Crystal & Symmetry & System & Theory & Median free path (heat carriers) [nm] & Median speed (heat carriers) [km/s] & Median lifetime (heat carriers) [ps] \\
\hline
Zn₃Sn₂O₇ & #36 & absolute temperature 300 K & r2SCAN & 83 & 3.1 & 22 \\
Zr5Te6 & P-3m1 & at 300 K & r2SCAN+rVV10 & 19 & 2.1 & 9.1 \\